DFT results

Task: estimate the ωB97X-D3(BJ) result for gaseous Ba(OH) (name: hydroxobarium).
Answer: zero-point energy 0.325 eV

Q: What does r2SCAN meta-GGA give for interstitial N2 in an amorphous In–Ga–Zn oxide with atomic ratio In:Ga:Zn = 2:1:3 (charge 0, as an N2 molecule, with N bonded to no metal, and N bonded to no metal) (remark: a learned potential made the glass)?
A: The r(N–N) is 1.094 Å, the highest harmonic frequency from a partial Hessian of the defect atoms only is 2392 cm-1 and the average Bader charge of those N atoms is -0.04 e.

Task: estimate the a collision-limit estimate on CCSD(T)//PBE0-D3(BJ) result for the gas-phase reaction B(SiH3)Cl2 → B(SiH3)Cl + Cl (remark: not checked against measurements).
Answer: log10 of the upper-bound first-order rate constant (s⁻¹) in the high-pressure limit at 200 °C -37.0, log10 of the upper-bound first-order rate constant (s⁻¹) in the high-pressure limit at 300 °C -27.7 and log10 of the upper-bound first-order rate constant (s⁻¹) in the high-pressure limit at 400 °C -21.1

Task: estimate the r2SCAN meta-GGA result for H bound to the Rh vacancy in RhAl (Pm-3m, #221) (H next to 1 Rh and 4 Al) (remark: not checked against measurements).
Answer: vacancy trapping energy of interstitial hydrogen neglecting zero-point energy (positive when trapping is favorable) 0.87 eV and ZPE-corrected binding energy of interstitial hydrogen to the vacancy (positive for attraction) 0.85 eV

Task: estimate the binary-encounter-Bethe (BEB) theory on Hartree-Fock orbitals with an ωB97M-V threshold result for gaseous Te(OH) (name: hydroxotellurium) (remark: not checked against measurements).
Answer: peak electron-impact TICS 6.72 Å² and electron energy at the peak of the ionisation cross section 62 eV

Q: What does r2SCAN-D4/SMD//B3LYP-D4 give for the aqueous cleavage of the Si-Si bond of SiH3-SiH3 (a cluster model of silicon) by water (helped by F⁻) (3 further explicit waters, etchant at 1 mol/L, an alternative to the lowest path found, associative path) (remark: this method missed its lab check)?
A: The Gibbs energy of activation at 25 °C taken as the largest increase from the reactants or any preceding minimum is 102.4 kJ mol⁻¹.

Task: estimate the HSE06-D3(BJ)//r2SCAN+rVV10 result for the reaction O-H* + Ti(NMe2)4 → O-Ti(NMe2)3* + HNMe2 (first ligand exchange) on amorphous InGaZnO4 with 6.9 OH per nm² (1.16 nm² cell) (remark: r2SCAN+rVV10 missed its lab check on barriers; a barrierless path may exist; one patch of a glass that a learned potential made; other bonds change too).
Answer: activation energy from the start of the reaction path 0.01 eV, apparent activation energy (TS relative to the separated reactants) -1.96 eV, Ea,rev (from adsorbed products) 0.72 eV and overall energy barrier including desorption (largest rise from any state to a later one) 0.45 eV

Task: estimate the RPBE//r2SCAN+rVV10 result for the reaction F* + HfCl4 → Cl* + HfFCl3 on fluorine-terminated TiN(111) with fluorine on every site that the next nitrogen layer would occupy (0.93 nm² cell) (remark: not checked against measurements).
Answer: energy change of reaction from isolated reactants to adsorbed products 0.06 eV, overall energy change of reaction from isolated reactants to isolated products -0.17 eV and energy of desorption of the volatile product -0.23 eV

Task: estimate the LAK on r2SCAN geometries result for an O atom (bonded to 1 Ga and 3 Zn; 3.57 Å from the defect) at interstitial H (charge -1; as H on metal; nearest metals Zn at 1.6 Å, Zn at 1.9 Å, Zn at 2.6 Å, Zn at 2.8 Å and Zn at 2.9 Å) in a-InGaZnO (In:Ga:Zn = 1:1:4) (remark: such values missed their lab check; a learned potential made the glass; usually not the lowest form at this charge; includes a lasting rearrangement of the glass; the sign means little, as η is near 1).
Answer: C_Q(¹⁷O) -1.76 MHz

Task: estimate the scalar-relativistic ωB97M-V result for a pair of neutral Pd and Cd atoms in vacuum (lowest electronic state found, head-on collision, by centre-of-mass energy) (remark: not checked against measurements).
Answer: distance of closest approach at 1 eV 2.070 Å, distance of closest approach at 3 eV 1.937 Å, distance of closest approach at 10 eV 1.726 Å, distance of closest approach at 30 eV 1.493 Å, distance of closest approach at 100 eV 1.211 Å and distance of closest approach at 300 eV 0.951 Å

Task: estimate the B2GP-PLYP-D3(BJ)//ωB97X-D3(BJ) result for vapor-phase CHF=CH splitting into neutral CHFC and H fragments (parent molecule: 2-fluorovinyl radical) (remark: not checked against measurements).
Answer: bond dissociation energy D_0 4.07 eV

Q: What does HSE06 on r2SCAN geometries give for an O atom (bonded to 2 In and 2 Zn at 1.94 to 2.26 Å) (the lower in coupling of 2 such) in a-InGaZnO (In:Ga:Zn = 2:1:2) (defect-free, quenched sample 1) (remark: such values missed their lab check; a learned potential made the glass; the sign means little, as η is near 1)?
A: The C_Q(¹⁷O) is -2.06 MHz.

Task: estimate the transition-state theory with Eckart tunneling on PW6B95-D3(BJ)//ωB97X-D3(BJ) result for the gas-phase proton-transfer reaction WOCl4 + H2O2 → WO(OOH)Cl3 + HCl (remark: the same calculation in ωB97M-V missed its lab check on rates).
Answer: decadic logarithm of the reaction rate constant in cm³ per molecule per second at 100 °C in the high-pressure limit -18.0, decadic logarithm of the reaction rate constant in cm³ per molecule per second at 200 °C in the high-pressure limit -17.2, decadic logarithm of the reaction rate constant in cm³ per molecule per second at 300 °C in the high-pressure limit -16.6 and decadic logarithm of the reaction rate constant in cm³ per molecule per second at 400 °C in the high-pressure limit -16.2

Task: estimate the PBE0-D3(BJ)/SMD//B3LYP-D4 result for the formation of SiH3(OH) and Ge(OH)3(NH2) from NH3 and Ge(OH)3(OSiH3) in aqueous solution (undissociated molecules at 1 mol/L in pure water, no explicit solvent) (remark: checked against only a few measurements).
Answer: free-energy change ΔG from reactants to products at 25 °C 21.3 kJ mol⁻¹

Task: estimate the B2GP-PLYP-D3(BJ)//ωB97X-D3(BJ) result for neutral loss of O2CH on electron ionization of gaseous In(O2CH)3 (products: In(O2CH)2⁺ + O2CH + 2 e⁻) (remark: not checked against measurements).
Answer: thermochemical threshold at 0 K 11.78 eV

Q: What does r2SCAN+rVV10 give for one H2 molecule in hydrogenated amorphous silicon nitride (SiN:H) with 20% H (modelled as Si44N62H26) (at one cell's bottleneck, in a ring of 8 Si and 8 N atoms, centred 1.86 Å from the nearest atom of the undisturbed glass, closest contact H to N 1.91 Å, at the transition state) (remark: the glass is a bond-switching model)?
A: The highest harmonic eigenfrequency of the guest with the glass immobilised is 4340 cm-1, the guest harm. vib. freq. (2nd highest, glass fixed) is 840 cm-1, the rigid-host harmonic frequency ω of guest mode 3 (in descending order of frequency) is 650 cm-1, the 4th highest harmonic normal-mode frequency of the gas species with the glass network fixed is 620 cm-1 and the 5th highest harmonic normal-mode frequency of the gas species with the glass network fixed is 490 cm-1.

Task: estimate the HSE06 on r2SCAN geometries result for β-Ga2O3:Ta (C2/m) with [Ta] = 3.2×10²¹ cm⁻³ (8.33% of the Ga sites) (periodic array of neutral dopants, site beside 6 O, at the undoped r2SCAN lattice, no spin-orbit coupling) (remark: this method missed its lab check; dopant states pin the Fermi level, so the carrier count is an estimate).
Answer: ΔEBM (pristine host, rigid-band model, equal electron density) 1.573 eV, optical mass for the same number of electrons added to the frozen bands of the undoped host 0.498 mₑ and unscreened ħω_p (undoped host, rigid bands, same electron concentration) 2.37 eV

Q: What does transition-state theory on r2SCAN+rVV10 give for the reaction O-[C3H9Si]* + Hf(NMe2)4 → O-Hf(NMe2)3* + [C3H9Si]NMe2 (Hf(NMe2)4 = tetrakis(dimethylamido)hafnium) at a full inhibitor layer of (dimethylamino)trimethylsilane (bound by SiMe3(NMe2) + H* → SiC3H9* + C2H7N; 0.7 per nm²) on methylated amorphous SiO2 with 2.8 × 10¹⁴ Si-CH3/cm² and 1.4 × 10¹⁴ OH/cm² (SiOCH model) (1.45 nm² cell, gas at 10 Pa) (remark: not checked against measurements; an unconfirmed saddle; one patch of a glass that a learned potential made; the slab may have a lower form; with estimated vibrations)?
A: The base-10 logarithm of the Arrhenius A factor for reaction from the adsorbed precursor state in s⁻¹ at 250 °C is 9.9 and the log10 k_fwd (k_fwd in s⁻¹, adsorbed reactant) at 250 °C is -3.7.

Q: What does PBEsol ΔSCF on r2SCAN+rVV10 geometries give for an O atom (bonded to C and Hf, and to Si of the surface) of intact adsorbed Hf(OMe)4 on a-Si3N4 with 4.3 NH2/nm² and 4.3 NH/nm² (coverage 0.86 per nm²) (remark: not checked against measurements; one small patch, and a learned potential made the glass; the surface is metastable, as it has a lower form)?
A: The O 1s BE shift (ref. O bound to C and Hf in Hf(OMe)4 vapor) is -0.84 eV.

Task: estimate the HSE06 hybrid DFT result for polar orthorhombic (Pca21) Hf0.5Zr0.5O2 with Gd on 12.5% of the cation sites and compensating vacancies on 3.12% of the O sites (stress-free, one quasi-random Hf14Zr14Gd4O62 cell) (remark: not checked against measurements; 4f levels left out).
Answer: calculated E_gap (counting any defect levels) 5.3 eV

Task: estimate the r2SCAN+rVV10 result for the reaction P=O + H2O → P(OH)-OH of one molecule with one P=O bond in BPSG with an atomic ratio B:P:Si = 3:2:14 (modeled as Si28B6P4O75) (at one 1.45 Å bond picked as typical, with the attacked P bonded to O at 1.45, O at 1.57, O at 1.57 and O at 1.58 Å, and the double bond's O to P at 1.45 Å, the 2nd of 2 such, with the molecule beside it, before it reacts) (remark: the glass is a bond-switching model).
Answer: net Bader charge of the phosphorus atom under attack 3.76 e, double-bond O Bader charge -1.47 e, AIM charge on the oxygen atom from the reactant molecule -1.27 e and Bader charge on the transferred H atom 0.65 e

Task: estimate the RPBE + dilute-defect thermodynamics result for Al2La (Fd-3m, #227) (0.2 at.% excess La) (remark: the same calculation in r2SCAN missed its lab check on diffusion in compounds; a lower path may exist).
Answer: Ea = E_f + Em for diffusion by the La interstitial mechanism at 300 °C, effective value 4.41 eV

Q: What does HSE06 on r2SCAN geometries give for an In atom (bonded to 6 O; 2.70 Å from the defect) at an O vacancy holding two H (charge +2; as one H on metal and a hydroxyl; the missing O was bonded to 2 Ga and 1 Zn; nearest metals Ga at 1.7 Å, Zn at 1.9 Å, Ga at 2.5 Å, Ga at 3.1 Å and In at 3.5 Å) in a-InGaZnO (In:Ga:Zn = 1:3:2) (remark: such values missed their lab check, which had only other elements; a learned potential made the glass)?
A: The ¹¹⁵In quadrupolar coupling constant C_Q is 282 MHz.

Task: estimate the r2SCAN+rVV10 result for I_ad on free-standing ML h-BN.
Answer: most stable charge state for EF at midgap -1 e

Q: What does HSE06 on r2SCAN geometries give for GaN (space group P63mc) doped with 1.2×10²¹ cm⁻³ Se (2.78% of the N sublattice) (periodic array of neutral dopants, at the undoped r2SCAN lattice, no spin-orbit coupling) (remark: not checked against measurements)?
A: The Fermi energy measured from the bottom of the conduction band is 1.336 eV.

Q: What does HSE06 hybrid DFT give for Cu on In's site in bixbyite In2O3 (Ia-3) (charge -1, spin 1/2, on the In site with 6 O at a mean 2.19 Å, about C2 symmetry, nucleus: In with 6 O at 2.15 to 2.23 Å, 3.29 Å from the atom with the most spin, mean of 2 alike)?
A: The e²Qq/h of ¹¹⁵In is 96.6 MHz, the EFG asymmetry parameter η is 0.88, the atomic spin population (Voronoi partitioning) is -0.001 electrons and the PAW-sphere s spin population of the atom is -0.001 electrons.

Task: estimate the optB88-vdW//rev-vdW-DF2 result for a PtAl2(331) slab (Fm-3m, #225) (outer planes as cut: Pt/Al/Al/Pt at depths of 0.0/0.3/1.0/1.4 Å) (remark: not checked against measurements).
Answer: work function 4.6 eV

Task: estimate the ωB97M-V//ωB97X-D3(BJ) result for gaseous ZnCp⁺ (cation of: (cyclopentadienyl)zinc).
Answer: spin multiplicity of the lowest electronic state 1

Q: What does r2SCAN-D4//ωB97X-D3(BJ) give for gaseous SH⁺ (triplet, cation of: sulfanyl radical) (remark: the singlet is spin-contaminated, so the true gap is probably about twice this)?
A: The Eel(S = 0) − Eel(S = 1) is 0.41 eV.

Q: What does ωB97M-V//ωB97X-D3(BJ) give for the gas-phase ion-pair formation e⁻ + Sn(OH)(acac) → Sn(acac)⁺ + OH⁻ + e⁻ (acac: acetylacetonato) (remark: not checked against measurements)?
A: The thermochemical threshold at 0 K is 7.98 eV.

Task: estimate the r2SCAN+rVV10//rev-vdW-DF2 result for the reaction cyclo[CH(Si)CHCHCHCH]* → (Cp)* + Si* on Si-terminated NbSi2(10-12) (remark: the same calculation in rev-vdW-DF2 missed its lab check; the barrier may be too low, as DFT didn't follow the whole path).
Answer: ETS − EIS, with the adsorbed reactant as initial state 1.13 eV

Task: estimate the PBE0-D3(BJ) result for the gas-phase reaction Ir(acac)3 + H2 → IrH(acac)2 + Hacac (acac: acetylacetonato) (remark: not checked against measurements; oxidative addition wasn't searched).
Answer: one-step barrier height in enthalpy at 298 K with respect to the free reactants 171.2 kJ mol⁻¹ and activation entropy ΔS‡ at 298 K and 1 bar, elementary step, referenced to the isolated reactants -92 J/(mol K)